DFT results

r2SCAN+rVV10 on rev-vdW-DF2 geometries run on clean Co(0001), ordered monolayer of the carboxylic acid C3H6O2 (R-COOH → RCOO* + ½ H2, R = ethyl), 5.44 × 10¹⁴ molecules/cm², 2 per cell (remark: not checked against measurements; uncertain by about 0.2 μB) finished: change in the ferromagnetic slab's spin magnetic moment on monolayer formation = 0.2 μB per molecule
r2SCAN+rVV10 on rev-vdW-DF2 geometries run on clean Ni(111), ordered monolayer of the thiol C2H6S (R-SH → RS* + ½ H2, R = ethyl), 5.5 × 10¹⁴ molecules/cm², 2 per cell (remark: not checked against measurements; uncertain by about 0.2 μB) finished: change in the ferromagnetic slab's spin magnetic moment on monolayer formation = -0.3 μB per molecule